DFT results

Q: What does DFT-LDA give for a neutral vacant germanium site (VGe) in AuGe2In3Sr3 (space group P31m, trigonal) (27-atom supercell, elemental reference states) (remark: doubtful: it includes the strain energy of another functional's geometry)?
A: The formation enthalpy is 1.36 eV.

Task: estimate the DFT (PBEsol) result for Mn5FeCo6 (space group Cmmm) (remark: without LO-TO splitting).
Answer: highest Γ-point phonon frequency 316 cm^-1

Task: estimate the r2SCAN meta-GGA result for a substitutional sulfur impurity at the bromine site (SBr) (1-fold site) in Br6Rb2Te (space group I4/m, tetragonal) (on 1 of 24 sublattice sites).
Answer: ΔE_sub 2.15 eV

Task: estimate the HSE06 hybrid DFT result for a neutral vacant magnesium site (VMg) (next to 6 In and 2 Mg) in Ca3In8Mg3 (space group C2/m, monoclinic) (28-atom supercell).
Answer: density of states N(E) averaged over approximately EF ± 0.4 eV 0.293 states/eV per atom

Q: What does HSE06 hybrid DFT give for Ba3Se2Po (space group P-3m1)?
A: The calculated electronic band gap is 2.11 eV.

Q: What does HSE06 hybrid DFT give for a neutral vacant aluminum site (VAl) (site 2 of 4) in Al4CoTi (space group Amm2, orthorhombic) (36-atom supercell)?
A: The density of states N(E) averaged over approximately EF ± 0.4 eV is 0.400 states/eV per atom.

Task: estimate the mBEEF result for neutral copper in an interstitial position (Cu_{i}) in Br3Mo (space group Pmmn, orthorhombic) (32-atom supercell) (remark: doubtful: the moment doesn't fit the electron count, so bands are partly filled on this k-mesh).
Answer: total magnetic moment per cell 0.772 Bohr magnetons and maximum site-projected spin moment 2.247 Bohr magnetons

Task: estimate the SevenNet-l3i5 (machine-learned potential) result for BiLuO4 (space group C2/c, monoclinic).
Answer: bulk modulus B 114 GPa

Q: What does DFT (PBEsol) give for the (101) face of Pt4RhV5 (space group P4/mmm, tetragonal) (thickness t = 10.6 Å)?
A: The electron work function is 4.56 eV.

Q: What does DFT-LDA give for the (010) face of BaCaZn (space group C2/m, monoclinic) (thickness t = 6.7 Å)?
A: The density of states N(E) averaged over approximately EF ± 0.2 eV is 0.777 states/eV per atom.

Q: What does HSEsol give for a substitutional nickel impurity at the platinum site (NiPt) (site 1 of 4) in GePt9Ti2 (space group P4/mmm, tetragonal) (on 1 of 18 sublattice sites)?
A: The density of states N(E) averaged over approximately EF ± 0.4 eV is 0.279 states/eV per atom.

Q: What does DFT (PBEsol) give for P2Ru2Sc (space group I4/mmm, tetragonal)?
A: The E_form is -1.03 eV atom⁻¹.

Q: What does HSE06 hybrid DFT give for a neutral S vacancy (site 3 of 3) in Zn7S5Se2 (space group Imm2) (28-atom cell, from the pure elements)?
A: The formation enthalpy is 3.91 eV.

Q: What does rev-vdW-DF2 give for ScIr2As2 (space group Fmmm)?
A: The calculated electronic band gap is 0.00 eV.

Task: estimate the DFT (PBEsol) result for CrPt (space group P4/mmm, tetragonal).
Answer: magnetization M 0.38 μB per atom

Task: estimate the HSE06 hybrid DFT result for a substitutional sulfur impurity at the carbon site (SC) in AlC2Ti3 MAX phase (on 1 of 16 sublattice sites).
Answer: density of states N(E) averaged over approximately EF ± 0.4 eV 0.248 states/eV per atom